First-principles data

compound  space group  case  functional  remark  solute-vacancy binding energy (positive if they attract) [eV]
TiSi2  #63  Os diffusing by the vacancy mechanism, on the Ti site, paired with a V_Ti, axes a < c < b  optB86b-vdW on r2SCAN geometries  not checked against measurements  0.17
TaC  #225  Be diffusing by the vacancy mechanism, occupying the Ta lattice site, associated with a missing Ta atom  DFT (r2SCAN)  not checked against measurements; the lowest pair isn't fully relaxed  -0.10
Nb2N  #162  Ga diffusing by the vacancy mechanism, occupying the Nb lattice site, associated with a missing Nb atom  RPBE on r2SCAN geometries  not checked against measurements  0.43
HfC  #225  Sb diffusing by the vacancy mechanism, occupying the Hf lattice site, associated with a missing Hf atom  RPBE on r2SCAN geometries  not checked against measurements  2.15
AlRu  #221  Bi diffusing by the vacancy mechanism, occupying the Al lattice site, associated with a missing Al atom  DFT (r2SCAN)  not checked against measurements; a structure wasn't relaxed in its final electronic state; the vacancy wasn't relaxed in its final electronic state; in the lowest pair an atom of Ru has filled the Al vacancy and left its own site empty  0.60
Ni2Al3  P-3m1  Nb migration by the vacancy mechanism, on Ni's site, paired with a vacancy of Ni  optB86b-vdW on r2SCAN geometries  not checked against measurements; may not be converged with the cell's size  1.35
TiSi  #62  Hf diffusing by the vacancy mechanism, replacing titanium, paired with a titanium vacancy, with b < c < a  PBEsol on r2SCAN geometries  not checked against measurements  0.04
Al2Cu  #140  Sc diffusing by the vacancy mechanism, occupying the Al lattice site, associated with a missing Al atom  PBEsol on r2SCAN geometries  not checked against measurements  1.18
ScAl  Pm-3m  V migration by the vacancy mechanism, on Al's site, paired with a vacancy of Al  optB86b-vdW on r2SCAN geometries  not checked against measurements  -0.09
NbB2  #191  Sn diffusing by the vacancy mechanism, occupying the Nb lattice site, associated with a missing Nb atom  PBEsol on r2SCAN geometries  not checked against measurements  0.41
VN  #187  Hf diffusing by the vacancy mechanism, occupying the V lattice site, associated with a missing V atom  RPBE on r2SCAN geometries  not checked against measurements; a structure wasn't relaxed in its final electronic state  0.81
WSi2  #139  Fe diffusing by the vacancy mechanism, occupying the W lattice site, associated with a missing W atom  DFT (r2SCAN)  not checked against measurements; may not be converged with the cell's size  0.14